First-principles data

Crystal & Space group & Case & Theory & Remark & Result \\
\hline
Mg14InSn & P4/mmm, tetragonal & point defect Cd_Mg (site 2 of 5), 1 in every 28 substituted & r2SCAN & - & lattice parameter along the a axis 6.330 Å; c 8.942 Å; average distance from the impurity site to the 12 nearest atoms 3.155 Å; volumetric strain based on volume per atom -0.639 % \\
In4N3As (11-20) surface & P3m1, trigonal & 3.7-Å-thick slab & r2SCAN & - & mean nearest-neighbour (NN) spacing 2.117 Å; z_max − z_min of the slab's atomic positions 3.423 Å; shortest nearest-neighbor distance 2.049 Å \\
Li3IrO4 & P-1, triclinic & neutral point defect Vac_O (next to 1 Ir and 5 Li), periodic cell with 32 atoms & r2SCAN & doubtful & total spin magnetic moment of the cell 0.334 Bohr magnetons; largest on-site spin moment 0.863 Bohr magnetons \\
Th2NBiO & I-4m2 & P substituting for N, 1 in 5 & PBEsol & - & calculated maximum bandgap in the neighbourhood of the Fermi energy 0.293 eV; calculated energy gap between occupied and unoccupied states 0.293 eV \\
IrPt2Al3 & Fmmm, orthorhombic & point defect Ge_Al (next to 4 Al, 2 Ir and 6 Pt), 1 in every 12 substituted & PBEsol & - & density of electronic states g(E) within roughly 0.4 eV on either side of the Fermi level 0.257 states/eV per atom \\
ZrNb4Mn5 (101) surface & P4/mmm, tetragonal & 6.0-Å-thick slab & HSE12s & - & calculated band gap Eg 0.00 eV \\
Ca2Ir2InSn3 (010) surface & Cm, monoclinic & 10.8-Å-thick slab & HSE06 & - & density of electronic states g(E) within roughly 0.2 eV on either side of the Fermi level 0.465 states/eV per atom \\
ordered MoSe0.5S1.5 & Pm, monoclinic & sheet, 2 ML & rev-vdW-DF2 & - & calculated min. direct gap 1.364 eV \\
TaNb2Mo3 & Cmm2, orthorhombic & point defect Zr_Ta, 1 in every 4 substituted & PET-OMAD-S (machine-learned potential) & - & substitution energy E_sub 0.57 eV \\
NbW2S5Te & Cm & sheet, 2 layers & mBEEF & - & density of electronic states g(E) within roughly 0.2 eV on either side of the Fermi level 0.347 states/eV per atom \\
cubic perovskite BaNbO3 & Pm-3m & - & rev-vdW-DF2 & - & density of electronic states g(E) within roughly 0.4 eV on either side of the Fermi level 0.248 states/eV per atom \\
Sr3Ta4O12 & Im-3, cubic & neutral point defect Vac_Sr, periodic cell with 38 atoms & PBEsol & - & density of electronic states g(E) within roughly 0.4 eV on either side of the Fermi level 0.142 states/eV per atom \\
MnAsS4 & - & neutral point defect Vac_Mn in a sheet, periodic cell with 36 atoms & HSE06 & - & WF 6.11 eV \\
Au5Zn4Ge & P4/mmm, tetragonal & - & PBEsol & without LO-TO splitting & maximum zone-center phonon frequency (no LO-TO splitting) 164 cm^-1 \\
WCo2Pt (100) surface & I-4m2, tetragonal & 5.5-Å-thick slab & PBEsol & - & calculated band gap Eg 0.00 eV \\
Na2Li2NpO5 & Cm, monoclinic & - & PBEsol & - & average volume per atom 11.6 Å³ per atom \\
Zr2RhPt3Si4 & P-4m2, tetragonal & neutral point defect Vac_Rh, 40-atom supercell, referenced to the pure elements & MS-B86bl & doubtful: it includes the strain energy of another functional's geometry & ΔEf 2.67 eV \\
Sr4Mg3 & Cmmm, orthorhombic & point defect Cd_Mg, 1 in every 12 substituted & vdW-DF-C09 & - & density of electronic states g(E) within roughly 0.4 eV on either side of the Fermi level 1.004 states/eV per atom \\
MgLaPt & P4/nmm, tetragonal & - & HSE06 & - & density of electronic states g(E) within roughly 0.2 eV on either side of the Fermi level 0.517 states/eV per atom \\
indium gallium zinc oxide (InGaZnO$_4$) & R3m & erbium substitutional on indium, 1 in every 4 substituted & HSE06 & - & calculated energy gap between occupied and unoccupied states 3.262 eV; total spin magnetic moment of the cell 3 Bohr magnetons; largest on-site spin moment 2.952 Bohr magnetons \\
gadolinium(III) oxide & - & (11-20) film, approximately 7 Å thick, with La on the outermost Gd sites & HSE06 & - & largest on-site spin moment 6.844 Bohr magnetons \\
Ra2TeF2 & I4/mmm, tetragonal & - & HSE06 & - & calculated band gap Eg 3.31 eV \\
potassium bisulfide (11-20) surface & R3m, rhombohedral & 7.4-Å-thick slab & r2SCAN & - & E_surf 0.25 J/m2 \\
ordered Ge0.3125Si0.6875 & P3m1, trigonal & neutral point defect Vac_Ge (site 2 of 5), periodic cell with 64 atoms & AM05 & - & calculated energy gap between occupied and unoccupied states 0.000 eV \\